DFT results

formula & symmetry & method & avg. NN distance at the As site (4 neighbors) [Å] \\
\hline
monoclinic GaAlAs$_2$ & Cm & DFT-PBEsol & 2.456 \\
monoclinic Ga$_4$AlAsSb$_4$ & Cm & DFT-PBE & 2.540 \\
monoclinic In$_3$Ga$_4$AlAs$_8$ & Pm & DFT-PBE & 2.561 \\
monoclinic InGa$_2$Al$_3$As$_6$ & Pm & DFT-r2SCAN & 2.489 \\
monoclinic InGaAlAs$_3$ & Cm & DFT-PBEsol & 2.514 \\